Calculated properties

ScPdIn$_5$ [P4/mmm, #123], Hf$_{\mathrm{Sc}}$, 1 in 4 by r2SCAN-L → DOS within ~0.4 eV of E$_F$ 0.412 states/eV per atom
Ta$_3$MoSi$_2$C$_6$ [P3m1, #156], P$_{\mathrm{C}}$ (site 5 of 6), 1 in 24 by DFT-PBEsol → DOS within ~0.4 eV of E$_F$ 0.405 states/eV per atom
NbIr3 [Pm-3m], Ag substituting for Nb, 12.5% Ag by DFT (LDA) → DOS within ~0.4 eV of E$_F$ 0.619 states/eV per atom
Pd$_3$Cu$_3$In$_2$ [Pmmm, #47], Ge$_{\mathrm{In}}$, 1 in 8 by DFT-HSE06 → DOS within ~0.4 eV of E$_F$ 0.279 states/eV per atom
Nb3In [Pm-3n], Zr substituting for Nb, 1 in 24 by BEEF-vdW → DOS within ~0.4 eV of E$_F$ 1.257 states/eV per atom
La$_2$MnIr$_3$Si$_4$ [C222, #21], Ge$_{\mathrm{Si}}$ (site 3 of 3), 1 in 12 by DFT-r2SCAN → DOS within ~0.4 eV of E$_F$ 0.586 states/eV per atom, spin polarisation near the Fermi level -0.69 %, cell spin magnetic moment 9.211 Bohr magnetons, maximum spin magnetic moment on a single atom 3.309 Bohr magnetons
Sc2Pt3Sn [P-3m1], Pb substituting for Sn, 1 in 6 by DFT-r2SCAN → DOS within ~0.4 eV of E$_F$ 0.456 states/eV per atom
Ta$_2$RuCo$_5$ [Cmmm, #65], Pd$_{\mathrm{Ru}}$, 1 in 4 by r2SCAN+rVV10 → DOS within ~0.4 eV of E$_F$ 0.872 states/eV per atom
Sc$_3$P$_2$Bi [P6$_3$/mmc, #194], Hf$_{\mathrm{Sc}}$ (3-fold site), 1 in 18 by DFT-r2SCAN → DOS within ~0.4 eV of E$_F$ 0.367 states/eV per atom
α-Sr2VO4 [I4/mmm], Ca substituting for Sr, 1 in 10 by r2SCAN+D3(BJ) → DOS within ~0.4 eV of E$_F$ 0.253 states/eV per atom, spin polarisation near the Fermi level 94.47 %, cell spin magnetic moment 4.997 Bohr magnetons, maximum spin magnetic moment on a single atom 0.993 Bohr magnetons
HfNbTe$_4$ [P$\bar{3}$m1, #164], Bi$_{\mathrm{Nb}}$, 1 in 4 by HSE06+D3(BJ) → DOS within ~0.4 eV of E$_F$ 0.286 states/eV per atom
BaMg$_2$Ga$_6$ [Immm, #71], La$_{\mathrm{Ba}}$, 1 in 4 by DFT-r2SCAN → DOS within ~0.4 eV of E$_F$ 0.296 states/eV per atom
HfIr$_3$B$_4$ [P6$_3$/m, #176] by rev-vdW-DF2 → DOS within ~0.4 eV of E$_F$ 0.255 states/eV per atom
ScCo$_2$ [P6$_3$/mmc, #194] by r2SCAN+rVV10 → DOS within ~0.4 eV of E$_F$ 0.890 states/eV per atom, spin polarisation near the Fermi level -47.46 %, maximum spin magnetic moment on a single atom 1.691 Bohr magnetons
MnCo$_2$Ge [Fm$\bar{3}$m, #225], In$_{\mathrm{Co}}$, 1 in 16 by DFT-r2SCAN → DOS within ~0.4 eV of E$_F$ 0.300 states/eV per atom, cell spin magnetic moment 44 Bohr magnetons, maximum spin magnetic moment on a single atom 3.426 Bohr magnetons
FePt3 [P4/mmm], Co substituting for Pt (site 2 of 2), 1 in 24 by HSE12 → DOS within ~0.4 eV of E$_F$ 0.345 states/eV per atom, spin polarisation near the Fermi level -5.08 %, maximum spin magnetic moment on a single atom 4.020 Bohr magnetons
In$_2$Ga$_5$GeP$_2$Sb$_6$ [P1, #1], far pair by DFT-PBEsol → DOS within ~0.4 eV of E$_F$ 0.162 states/eV per atom, pair binding energy (negative = bound) -0.093 eV
LaAl4 [I4/mmm], neutral Al vacancy (4-fold site), 25-atom cell by DFT-r2SCAN → DOS within ~0.4 eV of E$_F$ 0.443 states/eV per atom
K2RuF6 [P-3m1] by DFT (LDA) → DOS within ~0.4 eV of E$_F$ 0.457 states/eV per atom, spin polarisation near the Fermi level -97.95 %, maximum spin magnetic moment on a single atom 1.434 Bohr magnetons
Hf3Ni4As4 [P1] by HISS → DOS within ~0.4 eV of E$_F$ 0.137 states/eV per atom
WMo$_3$Cu$_2$Al$_{10}$ [Cmmm, #65], W$_{\mathrm{Mo}}$ (q = 0) (next to 12 Al), 32-atom cell by DFT-HSE06 → DOS within ~0.4 eV of E$_F$ 0.078 states/eV per atom
RuCu$_2$O$_5$ [C2/m, #12] by DFT-r2SCAN → DOS within ~0.4 eV of E$_F$ 0.561 states/eV per atom
Sn2Si4C3Ge3 [P1], neutral Si-on-Sn antisite (next to 1 C), 24-atom cell by DFT-HSE06 → DOS within ~0.4 eV of E$_F$ 0.114 states/eV per atom
Pt$_3$Au$_2$ [P$\bar{3}$m1, #164], Cu$_{\mathrm{Au}}$, 1 in 14 by r2SCAN+SOC → DOS within ~0.4 eV of E$_F$ 0.812 states/eV per atom